With PBE, we obtain for VOs (B2) with the Os-richness parameter set to 1 an average work function of 4.40 eV.